{"compound": "SrCa2Si2O7", "space_group": "I4/mmm", "method": "DFT (r2SCAN)", "density [g/cm³]": 4.52, "energy above competing phases [meV/atom]": 210, "cohesive energy [eV/atom]": 6.01}